| Compound | Symmetry | Case | Functional | Remark | Result |
|---|---|---|---|---|---|
| Ba₂AuP | #225 | - | r2SCAN | - | cell volume per atom 30.6 Å^3/atom |
| CsScO₂ | #194 | at the lattice parameters of CsLuO₂ | WC | - | computed lowest direct band-gap energy E_dir 2.806 eV |
| Cu₂Ga₂STe₃ | #5 | [100], [010] shear strain component = +3.6% | r2SCAN | - | lowest zone-center optical phonon frequency (negative if imaginary) 63.26 cm^-1 |
| Ti₂MoNi | #225 | at the lattice parameters of Ti₂MoAl | SCAN | - | density of states N(E) averaged over approximately E_F ± 0.2 eV 0.475 states/eV per atom; avg. Fermi velocity v_F 3.354 10⁵ m/s; spin polarization near the Fermi level 18.72 %; largest atomic spin magnetic moment 0.355 μ_B |
| Zn₆SeTe₅ | #146 | - | MACE-MPA-0+D3(BJ) (machine-learned potential) | - | lowest zone-center optical phonon frequency (negative if imaginary) 38.51 cm^-1 |
| Ba2PbSnSe3S | Pm | +2% uniaxial strain along [001] | DD-r²SCANH | - | computed band gap 2.14 eV |
| CaMn₂As₂ | #164 | - | PBEsol | not the ground state | density of states N(E) averaged over approximately E_F ± 0.2 eV 0.675 states/eV per atom; spin polarization near the Fermi level 10.41 %; largest atomic spin magnetic moment 2.199 μ_B |
| Al₆P₃AsSb₂ | #156 | uniaxial strain ∥ [0001]: +0.5% | PET-MAD-S 1.6 (machine-learned potential) | - | isotropic average of the lattice thermal conductivity tensor at room temperature 25.07 W/(m K); 300 K lattice thermal conductivity (LTC) transverse to the c axis 31.86 W/(m K); c-axis lattice thermal conductivity at room temperature 11.48 W/(m K); orientation-averaged phonon thermal conductivity at room temperature for isotopically pure material 25.25 W/(m K) |